Simulation summary

Ag1 In5 S8 [P-42m], 600 K / r²SCAN+rVV10 / 50% quantile of the κL-weighted phonon frequency distribution for a 100 nm grain size: 49 cm^-1 / 90% quantile of the κL-weighted phonon frequency distribution for a 100 nm grain size: 96 cm^-1
Ba1 Ca1 Sb2 Sn1 [Cmc21] / r²SCAN+rVV10 (remark: without LO-TO splitting) / highest Γ-point phonon frequency: 187 cm^-1
Be1 F6 Ho1 K1 [P21/m], 300 K / r²SCAN / 50% quantile of the κL-weighted phonon frequency distribution for a 100 nm grain size: 61 cm^-1 / 90% quantile of the κL-weighted phonon frequency distribution for a 100 nm grain size: 337 cm^-1
Mo2 S6 W1 [P-6m2] / r²SCAN and r²SCAN+rVV10 / ordinary index of refraction no (E ⊥ c): 3.709 / refractive index nc (E ∥ c): 2.225
Sr2ScInS5 [Cmc21] / r²SCAN / highest infrared-active longitudinal optical mode frequency: 378 cm^-1
ordered Sr3.5Ca0.5IrO6 [R32] / r²SCAN / E_f: -2.5 eV atom⁻¹
Bi1 Lu1 O3 [Pnma], electrons / r²SCAN + spin-orbit coupling / 900 K Seebeck coefficient when doped to 1e+18 carriers per cubic centimeter: -774 uV/K / 900 K Seebeck coefficient when doped to 1e+19 carriers per cubic centimeter: -576 uV/K / 900 K Seebeck coefficient when doped to 1e+20 carriers per cubic centimeter: -378 uV/K / 900 K Seebeck coefficient when doped to 1e+21 carriers per cubic centimeter: -183 uV/K
O4 Tb1 V1 [I41/amd], 600 K / r²SCAN / lattice thermal conductivity: 4.3 W/(m K) / lattice contribution to thermal conductivity in the isotopically pure limit: 4.3 W/(m K) / lattice thermal conductivity of a polycrystal with 100 nm grains: 3.4 W/(m K) / lattice heat diffusivity: 1.5 mm²/s / isochoric heat capacity per unit volume: 2.80 MJ/(m³ K) / anharmonic phonon linewidth as a percentage of phonon frequency (weighted by heat capacity): 4.4
Bi2 P1 Zr6 [P-62m] / r²SCAN / EPC constant λ: 0.62 / relative contribution of the three lowest phonon branches to λ: 21 % / superconducting critical temperature Tc: 2.8 K / superconducting critical temperature Tc (anisotropic calculation): 3.0 K / critical temperature Tc estimated with McMillan's equation: 3.1 K / critical temperature Tc estimated with the Allen–Dynes equation: 3.2 K
Ga2 P2 Sr1 [R-3m], 300 K / r²SCAN / lattice thermal conductivity: 11 W/(m K) / lattice contribution to thermal conductivity in the isotopically pure limit: 11 W/(m K) / lattice thermal conductivity of a polycrystal with 100 nm grains: 6.8 W/(m K) / lattice heat diffusivity: 6.5 mm²/s / isochoric heat capacity per unit volume: 1.70 MJ/(m³ K) / anharmonic phonon linewidth as a percentage of phonon frequency (weighted by heat capacity): 1.1
Cl6 Cs1 Os1 [R-3m] / r²SCAN+rVV10 (remark: has imaginary modes; without LO-TO splitting) / highest Γ-point phonon frequency: 377 cm^-1
Au1 P1 Sr2 [P21/m] / r²SCAN+rVV10 / V/N: 27 Å3/atom
B2 Co1 In1 O6 [R-3] / r²SCAN+U / strongest IR peak position: 1237 cm^-1 / integrated molar absorption coefficient of the strongest IR band: 5805 km/mol / IR intensity summed over all modes: 8369 km/mol / highest infrared-active longitudinal optical mode frequency: 1375 cm^-1
Mg3Ta6O11 [P-3m1], electrons / r²SCAN + spin-orbit coupling (remark: The undoped crystal's own electrons and holes change the coefficient by 10 μV/K or more up to 10¹⁹ per cm³ at 600 K and up to 10²⁰ at 900 K, and the second set's often at heavier doping and lower temperature too. Those values hang on the gap, and on giving electrons and holes the same relaxation time. r2SCAN usually makes a gap too narrow. HSE06 gives these bands a gap of 1.17 eV) / highest power factor normalised by the relaxation time at room temperature: 14 ×10¹⁰ W/(m K² s) / highest power factor normalised by the relaxation time at 600 K: 24 ×10¹⁰ W/(m K² s) / highest power factor normalised by the relaxation time at 900 K: 29 ×10¹⁰ W/(m K² s)
ordered Mg0.75Cd0.125Zn0.125O [P4/mmm] / r²SCAN / avg. on-site spring constant k of Mg: 161 N/m / avg. on-site spring constant k of Cd: 272 N/m / avg. on-site spring constant k of Zn: 128 N/m / avg. on-site spring constant k of O: 173 N/m
Cr1 In1 O3 [Pnma] / r²SCAN+U and HSE06 / optical dielectric constant: 4.93 / ε_ion: 22.1 / refractive index n: 2.22 / birefringence: 0.029 / sub-bandgap reflectance: 0.144 / electronic polarizability: 7.12 Å³ per formula unit